DFT results

TaSiC2 (P63mc); MACE-MPA-0 (machine-learned potential); volume: 12.5 Å³/atom